Simulation summary

* Cr₃NaS₃ (No. 176): r²SCAN+rVV10 theoretical density 3.62 g/cm³, energy relative to competing phases 106 meV/atom, crystal binding energy relative to isolated atoms 3.97 eV/atom
* Hf₃Ni₃Sb₄ (No. 220): r2SCAN theoretical density 10.76 g/cm³, energy relative to competing phases 47 meV/atom, crystal binding energy relative to isolated atoms 4.93 eV/atom